r2SCAN run on hexagonal AuNbS2 in P-6m2 finished: average Bader charge of Au = 0.18 e, average Bader charge of Nb = 1.53 e, average Bader charge of S = -0.85 e
r2SCAN run on tetragonal Ba3Lu2O5S in P4/mmm finished: Bader volume averaged over Ba sites = 24.7 Å3, Bader volume averaged over Lu sites = 12.4 Å3, Bader volume averaged over O sites = 15.2 Å3, Bader volume averaged over S sites = 36.9 Å3
r2SCAN run on monoclinic Sc8PtAg2 in C2/m finished: partial DOS of Sc 3d states at E_F per eV and Sc atom = 0.48, partial DOS of Pt 5d states at E_F per eV and Pt atom = 0.13, partial DOS of Ag 4d states at E_F per eV and Ag atom = 0.037
r2SCAN run on Cs2ZnOs(CN)6 in Fm-3m finished: elastic constant C11 = 104 GPa, elastic constant C12 = 44.1 GPa, elastic constant C44 = 3.8 GPa
r2SCAN+rVV10 shifted to the HSE06 gap run on orthorhombic KCdICl2 in Cmcm finished: n (E ∥ a, λ = 589 nm) = 1.99, refractive index along the b axis at 589 nm = 1.91, refractive index n in the crystallographic c direction at λ = 589 nm = 1.99
r2SCAN run on cubic TaRuRhZn in F-43m finished: ω_p = 1.87 eV, √⟨v_F²⟩ = 4.84 ×10⁵ m/s, ρ_0 × λ = 72.3 ×10⁻¹⁶ Ω m²
r2SCAN run on MgCd2UO6 in P21/c finished: E_above_hull = 11 meV/atom, energy of cohesion = 5.07 eV atom⁻¹, ρ = 7.77 g cm⁻³, heat of formation with spin-orbit effects included = -2.455 eV atom⁻¹
r2SCAN run on orthorhombic InF3 in Cmcm finished: Bader volume averaged over In sites = 11.1 Å3, Bader volume averaged over F sites = 16.2 Å3